Calculations on GaAl3As4 (space group P-43m) (+3% equibiaxial strain in (001)) with r²SCAN yield an energy relative to the unstrained cell of 14.36 meV/atom and a mean in-plane stress, positive in tension of 3.279 GPa. Calculations on Na2CaGeCl6 (space group R3) (-2.25% equibiaxial strain in (0001)) with r²SCAN yield an energy relative to the unstrained cell of 3.112 meV/atom and a mean in-plane stress, positive in tension of -0.871 GPa. Calculations on CoNi2Ga (space group P4/mmm) (under uniaxial strain of -1% in the [001] direction) with HSE06 (remark: doubtful) yield an energy relative to the unstrained cell of 0.082 meV/atom and a uniaxial stress, positive in tension of -0.964 GPa. Calculations on B2NP (space group I-42d) (-3.6% equibiaxial strain in (001)) with r²SCAN yield an energy relative to the unstrained cell of 43.07 meV/atom and a mean in-plane stress, positive in tension of -23.24 GPa. Calculations on Co3Al2Ge2 (space group Immm) (+0.5% biaxial strain in the (100) plane) with CHGNet 0.3.0 (machine-learned potential) yield an energy relative to the unstrained cell of 0.284 meV/atom and a mean in-plane stress, positive in tension of 0.707 GPa. Calculations on GeS2 (space group I-42d) (+3% biaxial strain in the (001) plane) with r²SCAN yield an energy relative to the unstrained cell of 2.500 meV/atom and a mean in-plane stress, positive in tension of 0.563 GPa. With optB88-vdW, we obtain for In3BN3P (space group P3m1) (-2% equibiaxial strain in (11-20)) an energy relative to the unstrained cell of 9.840 meV/atom and a mean in-plane stress, positive in tension of -5.185 GPa. With GFN1-xTB (tight binding), we obtain for TiIr7 (space group Fm-3m) (+1% equibiaxial strain in (001)) an energy relative to the unstrained cell of 3.311 meV/atom and a mean in-plane stress, positive in tension of 3.414 GPa.